An oxygen self-interstitial complexed with a substitutional tungsten impurity at the hafnium site (O$_\text{i}$–W$_\text{Hf}$) in monoclinic HfO$_2$ (charge +1, spin 1/2, about C1 symmetry, nucleus: O with 3 Hf at 2.03 to 2.17 Å, 2.58 Å from the atom with the most spin) was studied in HSE06 (remark: this charge is never the stable one), where its principal ¹⁷O hyperfine value (smallest in size) equals -1.86 MHz, its principal ¹⁷O hyperfine value (middle in size) equals -1.91 MHz, its principal ¹⁷O hyperfine value (largest in size) equals -16.3 MHz and its core-polarization part of the isotropic ¹⁷O hyperfine coupling equals 3.79 MHz.
Pca2₁ Hf$_{0.5}$Zr$_{0.5}$O$_2$ with 6.25% Ce on the cation sites (+3% biaxially strained (001) film, disorder represented by a single Hf$_{15}$Zr$_{15}$Ce$_2$O$_{64}$ SQS, concerted polarization flip, polar and spacer layers exchanging roles) was studied in r2SCAN+rVV10 (remark: not checked against measurements; the path passes a structure below both polar states), where its switching barrier equals 7.4 meV per formula unit.
A Cu atom (in CHCuO2; bonded to 2 O and C, and to 2 O of the surface) of the adsorbed product of the step O-Cu(hfac)* + HCOOH → O-Cu(O2CH)* + Hhfac (earlier: Cu(hfac)2 binds at O-H and loses hfac as Hhfac) on (101) surface of α-cristobalite SiO$_2$ with a single-silanol density of 4.9 nm⁻² (adsorbate coverage of 0.61 per nm²) was studied in PBEsol ΔSCF on r2SCAN+rVV10 geometries (remark: not checked against measurements; the product may have lower forms; less sure, as electrons probably drifted into a level that the hole pulls down; about the mean of a spin-split line; less sure for a transition metal in a compound), where its core-level Cu 2p3/2 binding-energy shift (relative to Cu bonded to 2 O and 2 C in gaseous Cu(hfac)(vtms)) equals 0.04 eV.
A Zn atom (bonded to 4 O at 1.93 to 1.99 Å) in amorphous Ga-Zn-O with Ga:Zn = 1:5 (pristine structure from quench run 3) was studied in HSE06 on r2SCAN geometries (remark: such values missed their lab check; a learned potential made the glass; the sign means little, as η is near 1), where its quadrupole coupling C_Q of ⁶⁷Zn equals 14.3 MHz.
Within rev-vdW-DF2, CH3 adsorbed on Rh(111) precovered with 2.5 Me-amd per nm² (1.57 nm² cell, Me-amd: N,N'-dimethylacetamidinate) (remark: this method missed its lab check on clean surfaces; the clean surface's cell may differ in width) is found to have a change in adsorption energy from the clean surface (positive if weaker) of 0.07 eV.
an isolated Zr adatom on the bare TaC(100) surface was studied in transition-state theory on rev-vdW-DF2 with r2SCAN+rVV10's prefactor (remark: the same calculation in r2SCAN+rVV10 missed its lab check on barriers), where its rate per path of hopping in the easiest direction (25 °C) equals 1.5e+10 s⁻¹ and its rate per path of hopping in the easiest direction (100 °C) equals 3.5e+10 s⁻¹.
Within HSE06 on r2SCAN+rVV10 geometries, 4 layers of GaS stacked AbbA CaaC AbbA BaaB (anion sites in capitals) (site letters run upward through the stack, cations lowercase and anions uppercase) (remark: not checked against measurements) is found to have a mean electrostatic potential at layer 2's atoms minus layer 1's (from the bottom) of 13.9 mV, a mean electrostatic potential at layer 3's atoms minus layer 2's (from the bottom) of -6.9 mV and a mean electrostatic potential at layer 4's atoms minus layer 3's (from the bottom) of -7.1 mV.
Ga on Ta's site in Aurivillius-phase SrBi2Ta2O9 (Cmc21) was studied in HSE06 (remark: the host's gap is unsure), where its transition level below conduction band (+2/+1) equals 3.15 eV, its transition level below conduction band (+1/0) equals 2.72 eV, its transition level above valence band (0/-2) equals 1.05 eV and its transition level below conduction band (0/-2) equals 2.70 eV.
Within r2SCAN, Ru GB diffusion, Σ5 (001) twist boundary in fcc Ir (remark: this method missed its lab check) is found to have an energy of the substitutional Ru above the most stable state of Ru there of 0.00 eV, an energy of the pair of substitutional Ru and a vacancy on Ir sites above the most stable state of Ru there of 1.13 eV and an energy of the Ru interstitial or interstitialcy above the most stable state of Ru there of 2.66 eV.
Within LAK on r2SCAN geometries, an O atom (bonded to 1 In and 2 Ga; 1.75 Å from the defect) at interstitial H (charge -1; as a hydroxyl; nearest metals Ga at 2.3 Å, Ga at 2.3 Å, Ga at 2.7 Å, In at 2.8 Å and In at 2.9 Å) in a-In–Ga–Zn–O with cation ratio In:Ga:Zn = 2:3:1 (remark: such values missed their lab check; a learned potential made the glass; metals trap two of the electrons, and in HSE06 such forms are almost never as stable as charge +1) is found to have a quadrupole coupling C_Q of ¹⁷O of -4.38 MHz.
Within HSE06+D3(BJ), an O dangling bond (backed by two Hf) with F in place of the O near the interface of amorphous HfO2 on monolayer MoS2 (in the amorphous HfO$_2$, 1.4 Å away from interface 2) (remark: one site in one model) is found to have a net spin moment (charge state 0) of 0.00 μB, a length of the F atom's shortest bond, to Hf (charge state 0) of 2.058 Å and an intrinsic atomic orbital (IAO) charge of the F atom (charge state 0) of -0.53 e.
The band of the antisymmetric N-H stretch of hydrogen-bonded NH2 bonded to Hf and Si (one mode per cell) at the reacting site after the step N-HfCl3* + N2H4 → N-HfCl2(NHNH2)* + HCl (earlier: HfCl4 binds at N-H and loses Cl as HCl) on β-Si$_3$N$_4$(0001) with NH$_2$ and NH coverages of 6.0 and 6.0 nm⁻² (cell area 1.5 nm²) was studied in rev-vdW-DF2 (remark: the product may have lower forms), where its mean length of the stretching bonds equals 1.027 Å.
A substitutional phosphorus impurity at the nitrogen site (P$_\text{N}$) in AlN (spin state with total moment 1 μB for defect charge +1 and 0 μB for defect charge 0) was studied in HSE06 (remark: such barriers missed their lab check, and real ones can be far lower), where its Marcus capture barrier (hole capture at charge 0) equals 0.01 eV.
the process HBr + AlCl2(PH2)(H2O) → PH3 + AlBrCl2(H2O) in the aqueous phase (in pure water, 1 M undissociated molecules, continuum solvation only) was studied in ωB97M-V/SMD//B3LYP-D4 (remark: checked against only a few measurements), where its Gibbs energy of reaction at 25 °C equals -115.5 kJ/mol and its electronic energy of reaction equals -115.9 kJ/mol.
Within r2SCAN+rVV10, a bilayer of α-In2Se3-type In2Te3 (fourfold side down) sliding from AbBcA BaAcB to AbBcA CbBaC stacking (site letters run upward through the stack, cations lowercase and anions uppercase) (remark: not checked against measurements; rough, as the gap is nearly or fully closed; a layer's own planes slip at some shifts, so it may keep its form only by symmetry; a change to the β form may be easier than sliding) is found to have a sliding barrier (out of AbBcA CbBaC stacking) of 24.89 meV per unit cell, a sliding barrier per area (out of AbBcA CbBaC stacking) of 1.537 meV/Å² and a sliding barrier (out of AbBcA BaAcB stacking) of 24.32 meV per unit cell.
An O atom (bonded to 2 Al at 1.85 to 1.94 Å, 1 Hf at 2.32 Å and 1 Zr at 2.34 Å; 2.4 Å from the defect's centre; 0.3 Å into the amorphous Al2O3 from the interface) at an O vacancy (charge -1; spin moment 1 μB; at the interface) in a stack of orthorhombic Hf$_{0.5}$Zr$_{0.5}$O$_2$(100) film on an amorphous Al$_2$O$_3$ substrate was studied in HSE06 ΔSCF (remark: atoms' shifts narrowly missed their lab check; one small model of the interface; the alloy is an ordered stand-in; the mean of any spin-split line; includes this model's interface dipole), where its core-level O 1s binding-energy shift (relative to the mean line inside the orthorhombic Hf0.5Zr0.5O2 without the defect) equals 0.02 eV.
Within RPBE-D3//r2SCAN+rVV10, MgCp2 adsorbed on chlorinated rutile TiO2(110), with 2.6 terminal Cl and 2.6 bridging Cl per nm² (molecularly adsorbed at 0.87 per nm²) (remark: not checked against measurements; depends on the slab's thickness) is found to have an adsorption energy (negative if bound) of -0.84 eV.
Within HSE06 on r2SCAN geometries, an In atom (with a share of the trapped electrons; neighbours O at 2.09, 2.17, 2.18 and 2.25 Å; nearest metal In at 3.02 Å; 2.69 Å from the defect) at interstitial H (charge -1; as a hydroxyl; nearest metals Ga at 2.3 Å, In at 2.6 Å, In at 2.7 Å, Ga at 2.7 Å and Ga at 2.7 Å) in amorphous In-Ga oxide (In:Ga = 1:1) (remark: such values missed their lab check, which had only other elements; a learned potential made the glass; metals trap two of the electrons, and in HSE06 such forms are almost never as stable as charge +1; includes a lasting rearrangement of the glass) is found to have a quadrupole coupling C_Q of ¹¹⁵In of -185 MHz and a field-gradient asymmetry η of 0.19.
the reaction Al(MeCp)I2* → Al(MeCp)I* + I* on Al-terminated D023-ZrAl3(110) was studied in r2SCAN+rVV10//rev-vdW-DF2 (remark: this method puts whole depositions too far uphill), where its reaction energy (each species adsorbed separately) equals -0.33 eV.
Within HSE06 ΔSCF, a Si atom (bonded to 3 C at 1.87 to 1.88 Å and 1 Si at 2.17 Å; bonded to the added Si; 1.9 Å into the 4H-SiC from the interface) at Si on C's site (charge 0; 3.7 Å into the 4H-SiC from the interface) in a stack of 4H-SiC(11-20)/SiO$_2$ interface structure (remark: atoms' shifts narrowly missed their lab check; one small model of the interface; the frozen core made Si's shifts 12% too large in test molecules) is found to have a core-level Si 2p binding-energy shift (relative to the same atom without the defect) of -0.69 eV.
A substitutional titanium impurity at the zirconium site complexed with a substitutional fluorine impurity at the oxygen site (Ti$_\text{Zr}$–F$_\text{O}$) in monoclinic ZrO$_2$ (P2$_1$/c) (charge 0, spin 1/2, on the O site with 3 Zr at a mean 2.09 Å, about C1 symmetry, nucleus: O with 2 Zr at 2.05 to 2.06 Å and 1 Ti at 2.08 Å, 2.08 Å from the atom with the most spin) was studied in PBEsol on HSE06 geometries, where its isotropic ¹⁷O hyperfine coupling a equals 2.28 MHz, its axial ¹⁷O hyperfine coupling b (A∥ = a + 2b) equals -0.71 MHz, its quadrupole coupling eQVzz/h of ¹⁷O equals 0.71 MHz and its net spin on the atom (in its Voronoi cell) equals -0.001 electrons.
Hf on La's site next to N on O's site in hexagonal La2O3 (P-3m1) (charge 0, at a 4-fold site of O, C3v symmetry, local vibrational mode: the 3rd highest of 3, mostly of atoms other than the defect's N, 2-fold degenerate) was studied in r2SCAN (remark: may lie within the host's longitudinal optical band), where its share of the mode's kinetic energy (on an O 2.80 Å from the defect's N, the higher in share of 2 such) equals 0.21, its share of the mode's kinetic energy (on an O 2.81 Å from the defect's N) equals 0.21, its share of the mode's kinetic energy (on an O 2.80 Å from the defect's N, the lower in share of 2 such) equals 0.18, its share of the mode's kinetic energy (on a Hf 1.96 Å from the defect's N) equals 0.04 and its share of the mode's kinetic energy (on the defect's N) equals 0.03.
Within r2SCAN+rVV10 on rev-vdW-DF2 geometries, an ordered monolayer of the sulfonic acid C8H18O3S (R-SO3H → RSO3* + ½ H2, R = octyl) on bare Ta(110) (4.35 molecules per nm², 1 per cell) (remark: not checked against measurements) is found to have a reaction energy per molecule (from the uncoated surface and the gas, negative if favourable) of -3.30 eV and a work function of the uncoated surface of 5.01 eV.
Within HISS, Re on Al's site in α-Al2O3 (R-3c) (net spin 1 μB at charge -1 and 0 μB at charge -2) (remark: such values missed their lab check) is found to have a relaxation energy (charge -1, from the geometry of charge -2) of 1.24 eV, a Huang Rhys factor (charge -1, from the geometry of charge -2) of 20, an effective phonon energy (charge -1, along the -1/-2 configuration coordinate) of 53 meV, a relaxation energy (charge -2, from the geometry of charge -1) of 1.24 eV, a Huang Rhys factor (charge -2, from the geometry of charge -1) of 20 and an effective phonon energy (charge -2, along the -1/-2 configuration coordinate) of 52 meV.
Al on As's site in zinc-blende AlAs (F-43m) (net spin 2 μB at charge +2 and 3 μB at charge +1) was studied in HISS + one-dimensional multiphonon theory with HSE06 coupling (remark: one charge is never the lowest (negative U); such values missed their lab check badly, and real capture can be far faster), where its direct multiphonon capture cross-section at 300 K (hole capture at charge +1) equals 8.8e-17 cm².
Nitrogen at a substitutional site complexed with aluminum at a substitutional site (N$_\text{Si}$–Al$_\text{Si}$) in Si (charge -1, Cs symmetry, atom: the defect's N, with 2 Si and 1 Al as neighbours) was studied in r2SCAN, where its single-atom (Einstein) wavenumber (stiffest axis, with all other atoms held) equals 670 cm-1, its single-atom (Einstein) wavenumber (middle axis, with all other atoms held) equals 575 cm-1 and its single-atom (Einstein) wavenumber (softest axis, with all other atoms held) equals 297 cm-1.
Within r2SCAN+rVV10, a bilayer of GaSe-type Ga2SeTe (Se-Ga-Ga-Te from the bottom) on ZrSe2 sliding from AbC AccA to AbC BaaB stacking (sites labeled bottom to top, uppercase for anions and lowercase for cations, strained to the same lattice parameter) (remark: not checked against measurements) is found to have a lattice constant of 3.854 Å, a biaxial strain of the ZrSe2 layer of 1.65 %, a biaxial strain of the GaSe-type Ga2SeTe (Se-Ga-Ga-Te from the bottom) layer of -1.54 %, a magnitude of the electrostatic potential step across a lone GaSe-type Ga2SeTe layer on this lattice of 0.336 V, a change in the electrostatic potential step (vacuum above minus below) of -73.8 mV and a switchable 2D polarization (half the magnitude of the change in the vertical dipole per area) of 0.327 pC/m.
Within harmonic transition-state theory on r2SCAN+rVV10//rev-vdW-DF2, SiH$_4$* dissociation to SiH$_3$* + H* on F/Ru(0001) with 11.8 F atoms/nm² (surface cell area 1.02 nm²) (remark: the same calculation in rev-vdW-DF2 missed its lab check on clean surfaces' barriers; the barrier may be too high, as the path starts above the reactants' lowest state; the layer rearranges into a higher form than its reference, and a lower one may exist; a lower path, on which other bonds change too, may exist; the barrier may be too low, as DFT didn't follow the whole path) is found to have a log10 of the forward rate constant in s⁻¹ (200 °C) of 5.8, a log10 of the forward rate constant in s⁻¹ (300 °C) of 7.2 and a log10 of the forward rate constant in s⁻¹ (400 °C) of 8.1.
Within r2SCAN, interstitial H near the interface of Al2O3 on cation-terminated In0.5Ga0.5As(001) (4.4 Å into the amorphous Al2O3 from interface 1, the upper cation-terminated (001) face of In0.5Ga0.5As against Al2O3, bonded to 1 O at charge +1, bonded to 1 Al at charge -1) (remark: one site in one model; one charge is only metastable; the same calculation in HSE06 missed its lab check) is found to have a transition level above valence band of In0.5Ga0.5As (0/-1) of -0.96 eV.
One impact of a neutral 15 eV Ar atom on bare amorphous InGaZnO4 (incident along the normal, aimed at a point 0.1 Å from the highest In atom, on a line that passes 1.69 Å from O at the top and 0.10 Å from In 1.2 Å below the top, slab at 0 K) was studied in PBEsol on r2SCAN geometries (remark: not checked against measurements; one trajectory, not a mean; a learned potential made the glass), where its lasting energy change (of the relaxed slab and whatever left it, at rest, over the untouched slab and the free projectile) equals 0.73 eV.
the gas-phase reaction NiCl2(PH3) → NiCl2 + PH3 was studied in ωB97M-V//PBE0-D3(BJ) (remark: this method missed its lab check; a ground state's spin is unsure), where its Gibbs energy of reaction at 500 K and 1 bar equals 16 kJ/mol and its Gibbs energy of reaction at 700 K and 1 bar equals -8 kJ/mol.
the reaction W((CH3)3CN)2(N(CH3)2)2(g) + 3 SiH2Cl2(g) → WSi2(s) + 2 CH3C(CH2)CH3(g) + 2 CH3NCH2(g) + SiCl2(g) + 4 HCl(g) + 2 NH3(g) was studied in r2SCAN+rVV10//rev-vdW-DF2 (remark: this method missed its lab check, putting depositions too far uphill), where its electronic reaction energy equals 6.50 eV, its reaction free energy with each gas at 1 bar (200 °C) equals 1.31 eV, its reaction free energy with each gas at 1 bar (300 °C) equals 0.29 eV and its reaction free energy with each gas at 1 bar (400 °C) equals -0.72 eV.